First-principles data

Calculations on an In atom (bonded to 5 O at 2.02 to 2.36 Å) in amorphous InGaZnO4 of low density (5.24 g/cm³) (defect-free, quenched sample 4) with r²SCAN (remark: such values missed their lab check, which had only other elements; a learned potential made the glass) yield a quadrupole coupling C_Q of ¹¹⁵In of 147 MHz and a field-gradient asymmetry η of 0.55.